Computed values

Crystal; System; Theory; Remark; Result
the reaction H2O* → OH* + H* on Mo(321) precovered with 3.0 (CH3)3CN per nm²; 1.67 nm² cell; rev-vdW-DF2; "this method missed its lab check on clean surfaces' barriers; the layer rearranges into a lower form than its reference; the layer has a lower arrangement that the search missed; counts from the reactant's rearranged layer; the top may be too high, as its layer is in a higher form than the reactant's; the search may have missed a lower arrangement of the layer"; forward barrier Ea,fwd, referenced to the adsorbed reactant 0.37 eV
bond scission of adsorbed Ir(CH₂CHCH₂)₃ that gives Ir(CH₂CHCH₂)₂(CH₂CHCH)* and H* on iridium (100); -; optB88-vdW//rev-vdW-DF2; the same calculation in rev-vdW-DF2 missed its lab check; "forward barrier Ea,fwd, referenced to the adsorbed reactant 0.60 eV; energy of the activated complex relative to the reactant in the gas phase -1.19 eV"
reaction Ru(Me-amd)2(CO)2* → Ru(Me-amd)2(CO)* + CO* on Ru(0001) precovered with 4.4 C2H5 per nm²; 1.59 nm² cell, Me-amd: N,N'-dimethylacetamidinate; RPBE//rev-vdW-DF2; "the layer rearranges into a higher form than its reference, and a lower one may exist; the barrier may be too high, as the path starts above the reactants' lowest state; the search may have missed a lower arrangement of the layer; the reactant is unbound in this method, so this means little"; forward barrier Ea,fwd, referenced to the adsorbed reactant 0.45 eV
the reaction CH2CHCHCH2* → CH2CHCHCH* + H* on Rh(100); -; optB88-vdW//rev-vdW-DF2; the same calculation in rev-vdW-DF2 missed its lab check; "forward barrier Ea,fwd, referenced to the adsorbed reactant 0.60 eV; energy of the activated complex relative to the reactant in the gas phase -2.03 eV"